Q: What does HSEsol give for a sheet of CdHgCl4 [C2/m] (1 layer)?
A: The ionization potential is 8.63 eV.

Q: What does DFT-PBEsol give for O3Sc2 (0001) [R-3c] (9.4-Å-thick slab)?
A: The electron affinity χ is 3.93 eV.